Simulation summary

CdInTlGeSe4 (space group I222) by DFT-PBEsol (remark: doubtful: the cell and its end members may not have kept one structure) => Tl2CdGeSe4–In2CdGeSe4 mixing energy (I-42m endmembers as reference) 1.128 meV atom⁻¹